Ba3SnTi2O9 in P4/mmm, at 8 GPa
functional: DFT-PBE
volume: 12.9 Å³/atom

Ti3MoSi4 in Pm
functional: MACE-MPA-0 (machine-learned potential)
volume: 14.6 Å³/atom